Calculated properties

Task: estimate the r2SCAN meta-GGA result for TlGaF6 [#47].
Answer: conduction-band density of states effective mass 0.46 mₑ, effective electron mass m_n* in the direction of lowest mass 0.39 mₑ, maximum directional electron effective mass 0.55 mₑ, energy separation to the next conduction band at the CBM 4.02 eV, m*_DOS,h 9.76 mₑ and lowest hole effective mass in any crystal direction 2.94 mₑ

Q: What does r2SCAN+rVV10 give for Pb3Cu2Si2S8 [#5]?
A: The conduction-band density of states effective mass is 2.36 mₑ, the effective electron mass m_n* in the direction of lowest mass is 0.24 mₑ, the maximum directional electron effective mass is 7.53 mₑ, the energy separation to the next conduction band at the CBM is 0.53 eV, the m*_DOS,h is 2.99 mₑ and the lowest hole effective mass in any crystal direction is 0.94 mₑ.